r²SCAN predicts that Cs2Nb4O11 (Imma) has a DOS effective mass md* of the conduction band of 3.5 mₑ, a conduction band effective density of states Nc at room temperature of 1.6e+20 cm^-3, a splitting between the lowest and second-lowest conduction bands of 0.00 eV, a mh* of 9.1 mₑ, a mdh* of 12 mₑ and a VB effective density of states at room temperature of 1.1e+21 cm^-3.
r²SCAN+U+rVV10 predicts that CoC2O4·2H2O (C2/c) has a DOS effective mass md* of the conduction band of 4.1 mₑ, a conduction band effective density of states Nc at room temperature of 2.1e+20 cm^-3, a ΔE to next CB (same spin) of 0.06 eV, a mh* of 13 mₑ, a mdh* of 12 mₑ and a VB effective density of states at room temperature of 1.1e+21 cm^-3.
r²SCAN gives CaAlCmO4 (I4mm) a DOS effective mass md* of the conduction band of 0.85 mₑ, a conduction band effective density of states Nc at room temperature of 2e+19 cm^-3, a ΔE to next CB (same spin) of 0.71 eV, a mh* of 2.4 mₑ, a mdh* of 5.3 mₑ and a VB effective density of states at room temperature of 3.1e+20 cm^-3.
r²SCAN predicts that BaCa2AgF8 (P-1) has a DOS effective mass md* of the conduction band of 13 mₑ, a conduction band effective density of states Nc at room temperature of 1.2e+21 cm^-3, a ΔE to next CB (same spin) of 4.23 eV, an E_CBM(opposite spin) − E_CBM of 4.12 eV, a mh* of 16 mₑ and a mdh* of 7.1 mₑ.
r²SCAN+U+rVV10 gives Tl2GaCrCl6 (P-1) a DOS effective mass md* of the conduction band of 6.6 mₑ, a conduction band effective density of states Nc at room temperature of 4.2e+20 cm^-3, a ΔE to next CB (same spin) of 0.00 eV, a mh* of 0.43 mₑ, a mdh* of 0.63 mₑ and a VB effective density of states at room temperature of 1.2e+19 cm^-3.
r²SCAN+U gives MgZnMnSiO6 (Cmce) a DOS effective mass md* of the conduction band of 2.8 mₑ, a conduction band effective density of states Nc at room temperature of 1.2e+20 cm^-3, a ΔE to next CB (same spin) of 0.00 eV, an E_CBM(opposite spin) − E_CBM of 1.56 eV, a mh* of 16 mₑ and a mdh* of 13 mₑ.
r²SCAN gives Fr2KYF6 (Fm-3m) a DOS effective mass md* of the conduction band of 0.42 mₑ, a conduction band effective density of states Nc at room temperature of 6.9e+18 cm^-3, a splitting between the lowest and second-lowest conduction bands of 1.63 eV, a mh* of 20 mₑ, a mdh* of 48 mₑ and a VB effective density of states at room temperature of 8.3e+21 cm^-3.
r²SCAN+rVV10 gives Tl2PmP2S7 (C2/m) a DOS effective mass md* of the conduction band of 1.8 mₑ, a conduction band effective density of states Nc at room temperature of 6.3e+19 cm^-3, a splitting between the lowest and second-lowest conduction bands of 0.09 eV, a mh* of 1.2 mₑ, a mdh* of 2.4 mₑ and a VB effective density of states at room temperature of 9.3e+19 cm^-3.
r²SCAN+rVV10 predicts that Rb4HCl3 (Cmmm) has a DOS effective mass md* of the conduction band of 2.3 mₑ, a conduction band effective density of states Nc at room temperature of 8.5e+19 cm^-3, a splitting between the lowest and second-lowest conduction bands of 0.37 eV, a mh* of 9.0 mₑ, a mdh* of 12 mₑ and a VB effective density of states at room temperature of 1e+21 cm^-3.
r²SCAN+rVV10 gives C8H12Cd2O11 (P-1) a DOS effective mass md* of the conduction band of 5.9 mₑ, a conduction band effective density of states Nc at room temperature of 3.6e+20 cm^-3, a splitting between the lowest and second-lowest conduction bands of 0.00 eV, a mh* of 5.9 mₑ, a mdh* of 5.9 mₑ and a VB effective density of states at room temperature of 3.6e+20 cm^-3.
r²SCAN+U gives 6H-CsNiF3 a DOS effective mass md* of the conduction band of 6.4 mₑ, a conduction band effective density of states Nc at room temperature of 4.1e+20 cm^-3, a ΔE to next CB (same spin) of 0.00 eV, an E_CBM(opposite spin) − E_CBM of 0.18 eV, a mh* of 13 mₑ and a mdh* of 8.6 mₑ.
r²SCAN predicts that BaSr2TeO6 (R-3) has a DOS effective mass md* of the conduction band of 0.45 mₑ, a conduction band effective density of states Nc at room temperature of 7.7e+18 cm^-3, a splitting between the lowest and second-lowest conduction bands of 0.95 eV, a mh* of 2.8 mₑ, a mdh* of 5.3 mₑ and a VB effective density of states at room temperature of 3.1e+20 cm^-3.
r²SCAN+rVV10 gives Ba2MgP2 (Ibam) a DOS effective mass md* of the conduction band of 0.43 mₑ, a conduction band effective density of states Nc at room temperature of 7.1e+18 cm^-3, a splitting between the lowest and second-lowest conduction bands of 0.21 eV, a mh* of 0.47 mₑ, a mdh* of 0.50 mₑ and a VB effective density of states at room temperature of 8.8e+18 cm^-3.
r²SCAN+rVV10 gives Rb2NpI2Cl4 (C2/m) a DOS effective mass md* of the conduction band of 21 mₑ, a conduction band effective density of states Nc at room temperature of 2.4e+21 cm^-3, a ΔE to next CB (same spin) of 0.00 eV, a mh* of 3.5 mₑ, a mdh* of 4.1 mₑ and a VB effective density of states at room temperature of 2.1e+20 cm^-3.
r²SCAN+rVV10 gives FrYSe2 (R-3m) a DOS effective mass md* of the conduction band of 1.2 mₑ, a conduction band effective density of states Nc at room temperature of 3.1e+19 cm^-3, a splitting between the lowest and second-lowest conduction bands of 1.82 eV, a mh* of 0.84 mₑ, a mdh* of 1.8 mₑ and a VB effective density of states at room temperature of 5.8e+19 cm^-3.
r²SCAN gives CsMgZn3P3 (Pmm2) a DOS effective mass md* of the conduction band of 0.48 mₑ, a conduction band effective density of states Nc at room temperature of 8.2e+18 cm^-3, a splitting between the lowest and second-lowest conduction bands of 0.83 eV, a mh* of 1.2 mₑ, a mdh* of 2.8 mₑ and a VB effective density of states at room temperature of 1.2e+20 cm^-3.